Computed values

Formula; Symmetry; Theory; Formation energy [eV/atom]; experiment
ZnAl4O7; C2/c, no. 15; r2SCAN; -2.98; -
PrLuO3 perovskite; -; r2SCAN; -3.71; -
Ba3Tb2O5Cl2; I4/mmm, no. 139; r2SCAN; -3.31; -
Sr(HSeO3)2; P-1, no. 2; r2SCAN+rVV10; -1.48; -
Zn4BeS5; I-4m2, no. 119; r2SCAN; -1.01; -
LaBS3; Pna21, no. 33; r2SCAN; -1.56; -
Cd2P2Se6; R-3; r2SCAN+rVV10; -0.41; -
Ca(OH)Cl; P63mc, no. 186; r2SCAN; -2.35; -
BaBi2O4; C2/m, no. 12; r2SCAN+rVV10; -1.88; -
CsMn2P2; I4/mmm, no. 139; r2SCAN; -0.68; -
K2NaInAs2; Ibam, no. 72; r2SCAN+rVV10; -0.65; -
AgCuF4; P21/c, no. 14; r2SCAN; -1.58; -
CoVO3; P-1, no. 2; r2SCAN+U; -2.00; -
Ho3GaS6; Cmc21, no. 36; r2SCAN; -2.02; -
BaYSi4N7; P63mc; r2SCAN; -1.47; -
Ba2MgIrO6; Fm-3m, no. 225; r2SCAN; -2.31; -
Sr7CaPd2O12; R32, no. 155; r2SCAN; -2.48; -
Ba2Cu2RhF12; P-1; r2SCAN; -2.71; -
ScSeS; C2/m, no. 12; r2SCAN; -1.71; -
AgMnCr4S8; F-43m; r2SCAN; -0.95; -
Mg2VO4; I41/amd; r2SCAN+U; -2.79; -
Mg4ZnSe5; R3m; r2SCAN+rVV10; -1.31; -
Ag2HgSnTe2S2; C2, no. 5; r2SCAN+rVV10; -0.21; -
GdBiO4; P21/c, no. 14; r2SCAN; -2.16; -
In2Te2S; Imm2, no. 44; r2SCAN+rVV10; -0.49; -
HoBi2O4Br; P4/mmm, no. 123; r2SCAN; -2.20; -
FePO4·H2O; C2/c; r2SCAN+U; -1.85; -
coesite (SiO2); -; r2SCAN; -3.01; formation enthalpy -905.59 kJ/mol (coesite, 298 K)
BaNd2ZnS5; I4/mcm, no. 140; r2SCAN; -2.10; -
CsFe2S3; Cmcm, no. 63; r2SCAN+rVV10; -0.95; -
ZnMnTe2; P-4m2, no. 115; r2SCAN+rVV10; -0.53; -
SrCrF4; I4/mcm, no. 140; r2SCAN+U; -3.50; -